First-principles data

Crystal  Case  Theory  Remark  Result
2×1-reconstructed Si(001) with rebonded SB steps, otherwise H-terminated  reaction Ge2H6(g) → Ge2H5* + H* (dissociative adsorption) at two neighbouring rebonded atoms at a step's foot (bare Si and bare Si), in-plane supercell area 4.73 nm²  RPBE//r²SCAN+rVV10  not checked against measurements  precursor-state adsorption energy before reaction (negative = bound) 0.07 eV; E(product) − E(separated reactants) -2.07 eV
a-SiO2 with F at an areal density of 4.1 × 10¹⁴ cm⁻²  etch step (*O)2SiF2 + H(g) → (*O)SiHF2 + *O• (H• breaking the Si-O back bond, from the Si side), site with one Si having initial d(Si–F) = 1.56, 1.58 Å and d(Si–O) = 1.60, 1.61 Å, breaking the 1.60 Å bond, cell area 1.45 nm²  HSE06-D3(BJ)//r²SCAN+rVV10 with a CCSD(T) cluster correction  not checked against measurements; one patch of a glass that a learned potential made; one site of one small amorphous model; the surface is metastable, as it has a lower form  adsorption energy of the pre-reaction complex (negative if exothermic) 0.00 eV; energy change on forming the product from the separated reactants 2.06 eV